a-InZnO (In:Zn = 5:1), O atom (bonded to 4 In; 3.56 Å from the defect) at interstitial H (charge -1; as a hydroxyl; nearest metals Zn at 2.4 Å, In at 2.6 Å, In at 2.6 Å, In at 2.7 Å and In at 2.9 Å) by r2SCAN meta-GGA (remark: not checked against measurements; a learned potential made the glass; metals trap two of the electrons, and in HSE06 such forms are almost never as stable as charge +1; includes a lasting rearrangement of the glass; without the cell's charged background, about 0.2 eV higher per unit of positive charge; with the core hole its sign may differ) → initial-state chemical shift of the O 1s binding energy from its mean in the defect-free film -0.14 eV, change in the atom's initial-state O 1s binding energy on introducing the defect -0.23 eV
amorphous indium silicon oxide (In:Si = 5:1 in atomic ratio) with interstitial hydrogen, total charge -1, r(H–In)₁ = 1.75 Å, r(H–In)₂ = 2.09 Å, r(H···O) = 2.47 Å to the nearest O by r2SCAN meta-GGA (remark: a learned potential made the glass; this method's wavenumbers just missed their lab check) → highest harmonic vibrational frequency of H 1695 1/cm, Bader charge of H -0.40 e
tetragonal SrTiO3, Al-F pair (Al(Ti)–F(O)), charge +1, spin 1/2, on the O site with 4 Sr and 2 Ti at a mean 2.49 Å, about C1 symmetry, nucleus: Sr with 11 O at 2.68 to 2.82 Å and 1 F at 2.94 Å, 2.72 Å from the atom with the most spin by r2SCAN on HSE06 geometries (remark: some of the distortion may be the host's own) → spin-up minus spin-down electron count in the atom's Voronoi cell -0.004 electrons
zinc-blende ZnSe, vacancy-H pair (Va(Zn)–H(i)), lowest formation energy configuration for each q by HSE06 hybrid DFT (remark: not checked against measurements) → V_rel (q = -1, E_F = VBM) -5.6 Å^3, relaxation volume ΔV_rel of the -1 charge state, Fermi energy at the conduction band edge -17.2 Å^3, biaxial strain coefficient of the formation energy ((001) plane, tensile strain positive) in charge state -1, Fermi energy at the valence-band maximum 19 meV/%, lowest slope of formation energy vs. tensile strain among defect orientations, uniaxial stress along [110], charge -1, Fermi level at the valence band maximum 3 meV/%, max ∂E_form/∂ε for [110] uniaxial stress, tension positive, maximum taken over orientations, charge state q = -1, ε_F = VBM 15 meV/%
pristine In0.5Ga0.5As(110), etch step *AsH + HBr(g) → Br (on 1 In) + *AsH-H (HBr splitting its H-Br bond; once the site has reacted with 1 HBr), A_cell = 1.46 nm² by r2SCAN+rVV10 (remark: the alloy is an ordered stand-in) → r(As–H) (newly formed bond, product) 1.50 angstrom
m-HfO2, Lu-Nb pair (Lu(Hf)–Nb(Hf)), charge -1, spin 1/2, about C1 symmetry, nucleus: Lu with 7 O at 2.15 to 2.34 Å, part of the defect, 3.29 Å from the atom with the most spin by PBEsol on HSE06 geometries (remark: the isotropic part lacks core polarization) → A_iso(¹⁷⁵Lu) 14.7 MHz, anisotropic ¹⁷⁵Lu hyperfine constant b (A∥ = a + 2b) 0.85 MHz
a-InGaO (In:Ga = 3:1), O vacancy (charge +2) by r2SCAN meta-GGA (remark: not checked against measurements; a learned potential made the glass; with the core hole its sign may differ; some sites aren't minima in HSE06; some sites include a lasting rearrangement of the glass) → spread (1σ) of the initial-state O 1s BE shift among 35 sites, each the average over O atoms within 4 Å of the defect, relative to the same atoms in the defect-free structure 0.14 eV
Ta2AlC in P63/mmc, Be migration by the interstitial mechanism by r2SCAN meta-GGA (remark: not checked against measurements) → activation energy for migration within the (001) plane 1.15 eV, upper limit on the migration energy for diffusion in all three dimensions 5.07 eV, highest saddle-point energy along the Be diffusion path relative to bulk Be 2.00 eV
a-InZnO (In:Zn = 1:2), O atom (bonded to 1 In and 3 Zn at 1.96 to 2.09 Å), sample 7, generated by quenching, no defect introduced by r2SCAN with semicore states (remark: such values missed their lab check; a learned potential made the glass) → electric quadrupole coupling constant C_Q of the O-17 nucleus -1.63 MHz
titanium silicide (TiSi2) in Cmcm, No. 63, C interstitial, stablest configuration, C reservoir: diamond by RPBE on rescaled r2SCAN geometries (remark: not checked against measurements) → E_sol (no ZPE) 2.29 eV
Si on Ga's site with added H near the interface of Al2O3 on cation-terminated In0.5Ga0.5As(001), 3.7 Å into In0.5Ga0.5As from interface 1 (cation-terminated top (001) face of In0.5Ga0.5As, in contact with Al2O3) by TASK (remark: one site in one model; shallow levels aren't counted; the passivant doesn't stay bonded at the defect; includes a wider rearrangement of the stack) → lowest-energy charge state with the Fermi level at the In0.5Ga0.5As valence band edge 2 e, thermodynamically stable charge state at E_F = E_CBM in In0.5Ga0.5As 0.00 e
α-quartz SiO2 in P3221, No. 154, C-S pair (C(Si)–S(O)), charge +1, spin 1/2, about C1 symmetry, nucleus: S with 1 Si at 2.09 Å, part of the defect and with the most spin by r2SCAN on HSE06 geometries → quadrupole coupling constant (QCC) eQV_zz/h for sulfur-33 -42.4 MHz, spin-up minus spin-down electron count in the atom's Voronoi cell 0.866 electrons
potassium adatom on free-standing single-layer 1T-HfSe2 by HSE06 hybrid DFT (remark: a carrier spreads over the cell; such sites, shapes and spins missed their lab check) → net spin polarization N_↑ − N_↓ in the 0 charge state 1 μB, shortest K–Se interatomic distance at charge 0 3.22 angstrom, h_K above the outer atomic plane (q = 0) 2.36 angstrom, net Bader charge of K in the 0 charge state 0.89 e
bare Al(111), reaction SiH3* → SiH2* + H* (further dissociation; following SiH4 → SiH3* + H*; the grafted Si is bonded to one Al of the surface), 1.10 nm² cell by RPBE//r2SCAN+rVV10 (remark: not checked against measurements; other bonds change too) → reverse activation energy 0.37 eV
F-covered AlN(10-10) at a coverage of 6.5 F atoms/nm², starting from the clean surface, reaction HF(g) → F(surface) + 1/2 H2(g), 0.93 nm² slab cell by HSE06//r2SCAN+rVV10 (remark: not checked against measurements; a rebuilt layer, which a real surface needn't reach) → average reaction energy from zero to this coverage -1.68 eV
RuO2 in P42/mnm, B migration by the interstitial mechanism by r2SCAN meta-GGA (remark: not checked against measurements; run without spin, though r2SCAN would give the crystal moments) → diffusion barrier along [001] without ZPE correction 1.37 eV, migration energy E_m along [001] including zero-point energy 1.32 eV